Simulation summary

## Hf2BN [Cmcm]
DFT (r2SCAN) results
current spin polarization (I_maj − I_min)/(I_maj + I_min): 0.00 %
lowest intraband plasma frequency over all polarization directions: 3.78 eV
ωp (maximum over directions): 4.79 eV
electron mean free path–resistivity product λρ_0: 17.5 10⁻¹⁶ Ω m²
product of bulk resistivity and mean free path along the most favourable axis: 15.1 10⁻¹⁶ Ω m²
ρλ along the worst axis: 21.2 10⁻¹⁶ Ω m²

## NbTe3 [Cmcm]
DFT (r2SCAN) results
current spin polarization (I_maj − I_min)/(I_maj + I_min): 0.00 %
lowest intraband plasma frequency over all polarization directions: 1.66 eV
ωp (maximum over directions): 4.41 eV
electron mean free path–resistivity product λρ_0: 24.7 10⁻¹⁶ Ω m²
product of bulk resistivity and mean free path along the most favourable axis: 13.1 10⁻¹⁶ Ω m²
ρλ along the worst axis: 79.1 10⁻¹⁶ Ω m²

## Sc2AsTe [R-3m]
DFT (r2SCAN) results
current spin polarization (I_maj − I_min)/(I_maj + I_min): 0.00 %
lowest intraband plasma frequency over all polarization directions: 2.58 eV
ωp (maximum over directions): 4.18 eV
electron mean free path–resistivity product λρ_0: 18.4 10⁻¹⁶ Ω m²
product of bulk resistivity and mean free path along the most favourable axis: 14.7 10⁻¹⁶ Ω m²
ρλ along the worst axis: 37.0 10⁻¹⁶ Ω m²

## MoCr3 [Cmcm]
DFT (r2SCAN) results
current spin polarization (I_maj − I_min)/(I_maj + I_min): 2 %
lowest intraband plasma frequency over all polarization directions: 3.94 eV
ωp (maximum over directions): 4.00 eV
electron mean free path–resistivity product λρ_0: 19.4 10⁻¹⁶ Ω m²
product of bulk resistivity and mean free path along the most favourable axis: 19.0 10⁻¹⁶ Ω m²
ρλ along the worst axis: 19.8 10⁻¹⁶ Ω m²

## hafnium diarsenide [Pnma]
r²SCAN+rVV10 results
current spin polarization (I_maj − I_min)/(I_maj + I_min): 0.00 %
Fermi velocity (RMS average): 4.45 10⁵ m/s
lowest intraband plasma frequency over all polarization directions: 1.13 eV
electron mean free path–resistivity product λρ_0: 94.6 10⁻¹⁶ Ω m²
product of bulk resistivity and mean free path along the most favourable axis: 62.1 10⁻¹⁶ Ω m²
ρλ along the worst axis: 165.5 10⁻¹⁶ Ω m²

## Hf2Sn [Pnma]
DFT (r2SCAN) results
current spin polarization (I_maj − I_min)/(I_maj + I_min): 0.00 %
lowest intraband plasma frequency over all polarization directions: 1.87 eV
ωp (maximum over directions): 2.52 eV
electron mean free path–resistivity product λρ_0: 27.7 10⁻¹⁶ Ω m²
product of bulk resistivity and mean free path along the most favourable axis: 22.1 10⁻¹⁶ Ω m²
ρλ along the worst axis: 35.4 10⁻¹⁶ Ω m²

## Mo3B2 [P4/mbm]
DFT (r2SCAN) results
current spin polarization (I_maj − I_min)/(I_maj + I_min): 0.00 %
lowest intraband plasma frequency over all polarization directions: 5.13 eV
ωp (maximum over directions): 5.96 eV
electron mean free path–resistivity product λρ_0: 9.1 10⁻¹⁶ Ω m²
product of bulk resistivity and mean free path along the most favourable axis: 8.6 10⁻¹⁶ Ω m²
ρλ along the worst axis: 10.2 10⁻¹⁶ Ω m²

## ScHfN2 [R-3m]
DFT (r2SCAN) results
current spin polarization (I_maj − I_min)/(I_maj + I_min): 0.00 %
lowest intraband plasma frequency over all polarization directions: 6.54 eV
ωp (maximum over directions): 6.81 eV
electron mean free path–resistivity product λρ_0: 10.8 10⁻¹⁶ Ω m²
product of bulk resistivity and mean free path along the most favourable axis: 10.2 10⁻¹⁶ Ω m²
ρλ along the worst axis: 11.2 10⁻¹⁶ Ω m²

## HfGaGe [Cmcm]
DFT (r2SCAN) results
current spin polarization (I_maj − I_min)/(I_maj + I_min): 0.00 %
lowest intraband plasma frequency over all polarization directions: 4.12 eV
ωp (maximum over directions): 5.71 eV
electron mean free path–resistivity product λρ_0: 14.0 10⁻¹⁶ Ω m²
product of bulk resistivity and mean free path along the most favourable axis: 11.2 10⁻¹⁶ Ω m²
ρλ along the worst axis: 20.0 10⁻¹⁶ Ω m²

## AsTe [Fm-3m]
r²SCAN+rVV10 results
current spin polarization (I_maj − I_min)/(I_maj + I_min): 0.00 %
Fermi velocity (RMS average): 16.50 10⁵ m/s
lowest intraband plasma frequency over all polarization directions: 11.47 eV
electron mean free path–resistivity product λρ_0: 6.2 10⁻¹⁶ Ω m²
product of bulk resistivity and mean free path along the most favourable axis: 6.2 10⁻¹⁶ Ω m²
ρλ along the worst axis: 6.2 10⁻¹⁶ Ω m²

## Pd4Al [I4/m]
DFT (r2SCAN) results
current spin polarization (I_maj − I_min)/(I_maj + I_min): 0.00 %
lowest intraband plasma frequency over all polarization directions: 4.26 eV
ωp (maximum over directions): 4.79 eV
electron mean free path–resistivity product λρ_0: 13.8 10⁻¹⁶ Ω m²
product of bulk resistivity and mean free path along the most favourable axis: 12.9 10⁻¹⁶ Ω m²
ρλ along the worst axis: 15.8 10⁻¹⁶ Ω m²

## NbSi2 [Cmcm]
DFT (r2SCAN) results
current spin polarization (I_maj − I_min)/(I_maj + I_min): 0.00 %
lowest intraband plasma frequency over all polarization directions: 3.63 eV
ωp (maximum over directions): 4.45 eV
electron mean free path–resistivity product λρ_0: 15.5 10⁻¹⁶ Ω m²
product of bulk resistivity and mean free path along the most favourable axis: 13.4 10⁻¹⁶ Ω m²
ρλ along the worst axis: 19.3 10⁻¹⁶ Ω m²